[RPBE//r2SCAN+rVV10] α-cristobalite SiO2(101) with 4.9 single silanols per nm², etch step (*O)3Si(NH2) + HCl(g) → (*O)2SiCl(NH2) + *OH (HCl breaking the Si-O back bond), 1.63 nm² cell (remark: not checked against measurements; a proton is already shared or passed in the adsorbed state): adsorption energy before reaction (negative if bound) = -0.48 eV